formula	space group	case	functional	remark	result
Nd2Cd7	P-3m1	(0001) surface	r²SCAN	on (0001), next to Cd and Nd	Ea(H₂O* dissociation, r2SCAN) 0.93 eV; r2SCAN activation energy for H₂O dissociation from the gas phase 0.66 eV; dissociative chemisorption energy of H₂O with fragments on neighbouring sites at the r²SCAN level -0.30 eV; TS energy for H₂O bond scission calculated with the r2SCAN meta-GGA 0.662 eV
LaNi2Si2	I4/mmm	(112) surface	r²SCAN	on (112), O next to La, H to La and Si	Ea(H₂O* dissociation, r2SCAN) 0.53 eV; TS energy for H₂O bond scission calculated with the r2SCAN meta-GGA -0.35 eV
Mn₈Ge	Fmmm	(010) face	r²SCAN	on the Mn side of (010), nearest to Mn	Ea(H₂O* dissociation, r2SCAN) 0.34 eV; TS energy for H₂O bond scission calculated with the r2SCAN meta-GGA -0.14 eV
Cu₅₄Au₁₁	P6̄	(101̄0) face	r²SCAN	on the Au side of (10−10), next to Cu	Ea(H₂O* dissociation, r2SCAN) 0.75 eV; r2SCAN activation energy for H₂O dissociation from the gas phase 0.25 eV; dissociative chemisorption energy of H₂O with fragments on neighbouring sites at the r²SCAN level -0.78 eV; TS energy for H₂O bond scission calculated with the r2SCAN meta-GGA 0.249 eV
BaPdGa₂Ge	I4mm	(103) face	r²SCAN	on the Ga side of (103), O next to Ba, H to Pd	Ea(H₂O* dissociation, r2SCAN) 0.51 eV; TS energy for H₂O bond scission calculated with the r2SCAN meta-GGA -0.272 eV
Mg₇Hg₂	P3̄m1	(112̄0) face	r²SCAN	on (11−20), O nearest to Mg, H to Hg	Ea(H₂O* dissociation, r2SCAN) 0.35 eV; TS energy for H₂O bond scission calculated with the r2SCAN meta-GGA -0.301 eV
monoclinic Nb6C5	C2/m	(131) surface	r²SCAN	on (131), nearest to Nb	Ea(H₂O* dissociation, r2SCAN) 0.60 eV; TS energy for H₂O bond scission calculated with the r2SCAN meta-GGA -0.065 eV
MnFe₂Sn₃	Cmmm	(001) face	r²SCAN	on the MnFe2Sn side of (001), O next to Mn, H to Fe and Mn	Ea(H₂O* dissociation, r2SCAN) 0.59 eV; r2SCAN activation energy for H₂O dissociation from the gas phase 0.25 eV; TS energy for H₂O bond scission calculated with the r2SCAN meta-GGA 0.248 eV
Ti₂CN	R3̄m	(101̄4) face	r²SCAN	on (10−14), O next to Ti, H to C and Ti	Ea(H₂O* dissociation, r2SCAN) 0.47 eV; TS energy for H₂O bond scission calculated with the r2SCAN meta-GGA -0.145 eV
Fe₂AlB₂	Cmmm	(111) face	r²SCAN	on (111), O next to Al, H to Fe	Ea(H₂O* dissociation, r2SCAN) 0.60 eV; r2SCAN activation energy for H₂O dissociation from the gas phase 0.13 eV; dissociative chemisorption energy of H₂O with fragments on neighbouring sites at the r²SCAN level -0.70 eV; TS energy for H₂O bond scission calculated with the r2SCAN meta-GGA 0.135 eV
D022 TiAl3	I4/mmm	(112) surface	r²SCAN	on (112), next to Ti	Ea(H₂O* dissociation, r2SCAN) 0.64 eV; TS energy for H₂O bond scission calculated with the r2SCAN meta-GGA -0.077 eV
Cu₇Au	Fm3̄m	(111) face	r²SCAN	on the Cu side of (111), next to Cu	Ea(H₂O* dissociation, r2SCAN) 1.12 eV; r2SCAN activation energy for H₂O dissociation from the gas phase 0.80 eV; dissociative chemisorption energy of H₂O with fragments on neighbouring sites at the r²SCAN level -0.40 eV; TS energy for H₂O bond scission calculated with the r2SCAN meta-GGA 0.805 eV
Mn₃Zn₁₁	Immm	(010) face	r²SCAN	on the first side of (010), nearest to Zn	Ea(H₂O* dissociation, r2SCAN) 0.82 eV; r2SCAN activation energy for H₂O dissociation from the gas phase 0.45 eV; TS energy for H₂O bond scission calculated with the r2SCAN meta-GGA 0.447 eV
NiInSb	F-43m	(111) surface	r²SCAN	on the In side of (111), O next to In, H to Ni	Ea(H₂O* dissociation, r2SCAN) 0.91 eV; r2SCAN activation energy for H₂O dissociation from the gas phase 0.69 eV; dissociative chemisorption energy of H₂O with fragments on neighbouring sites at the r²SCAN level 0.16 eV; TS energy for H₂O bond scission calculated with the r2SCAN meta-GGA 0.693 eV
B11 TiAg	P4/nmm	(001) face	r²SCAN	on (001), next to Ag	Ea(H₂O* dissociation, r2SCAN) 1.32 eV; r2SCAN activation energy for H₂O dissociation from the gas phase 1.07 eV; TS energy for H₂O bond scission calculated with the r2SCAN meta-GGA 1.067 eV
daubréelite (FeCr₂S₄)	-	(100) face	r²SCAN	on the CrS2 side of (100), O next to Cr, H to S	Ea(H₂O* dissociation, r2SCAN) 1.09 eV; r2SCAN activation energy for H₂O dissociation from the gas phase 0.11 eV; dissociative chemisorption energy of H₂O with fragments on neighbouring sites at the r²SCAN level -0.06 eV; TS energy for H₂O bond scission calculated with the r2SCAN meta-GGA 0.114 eV